GGA-PBEsol gives zirconium chromium boride (ZrCrB₄) (Cmmm, no. 65) a largest atomic magnetic moment of 0.61 Bohr magnetons, a magnetic polarization J of 0.00 T, an absolute spin polarisation at the Fermi level of 0.0 % and an energy change from FM to the most stable non-FM ordering of -20 meV per magnetic atom.
r²SCAN predicts that CaB2O4 (C2/c) has a calculated minimum direct energy gap of 6.15 eV.
r²SCAN+rVV10 gives InBi (P4/nmm) an E_f of 0.10 eV per atom.
r²SCAN predicts that intermetallic In₃Pb (R3̄m, no. 166) has a net spin moment of 0.00 Bohr magnetons per atom.
r²SCAN gives barium strontium zinc oxide (BaSrZn₂O₄) (Amm2, no. 38) a net spin moment of 0.00 Bohr magnetons per atom.
r²SCAN+rVV10 predicts that hydrogen iodide (P4₂/n, no. 86) has a theoretical density of 3.76 g/cm3 and an E_coh per atom of 1.88 eV per atom. In the lab, HI (phase not stated) shows a density of 3.58 g/cm³ (corrected to 0 K).
linear response in PBEsol gives intermetallic LaBe₂Al (R3m, no. 160) a λep of 0.40.
r²SCAN predicts that lead gallium bromide (PbGaBr₃) (R3c, no. 161) has a calculated Eg of 2.66 eV.
an independent-particle absorption spectrum (r²SCAN, shifted to HSE06's gap) gives Ca₃SbN (Pm3̄m, no. 221) an IPA optical dielectric constant of 8.11, a difference in optical absorption threshold between polarizations of 0.00 eV and a calculated absorption onset relative to the band gap of 0.02 eV.
r²SCAN predicts that beta-alumina-type CuAl₁₁O₁₇ has a mean atomic volume of 10.4 Å^3/atom.
GGA-PBEsol predicts that TiAl3-type HfGa₃ has an e-ph-limited resistivity at 300 K, minimised over current direction of 11.00 micro-ohm cm, an electrical resistivity anisotropy ratio (max/min) of 1.10, a ρph(77 K) from Ziman's resistivity formula of 1.93 micro-ohm cm, a temperature coefficient of resistivity (TCR) due to electron-phonon scattering at 300 K of 0.36 % per K, a Drude relaxation time at 300 K of 14.9 fs and a ħω_p (PBEsol) of 5.38 eV.
r²SCAN gives intermetallic MgPt₂Al₂ (P3̄m1, no. 164) a mean atomic volume of 16.7 Å^3/atom.